First-principles data

Calculations on LiFeO2 (R-3m) with MACE-MPA-0 (machine-learned potential) yield a mean atomic volume of 10 Å3/atom.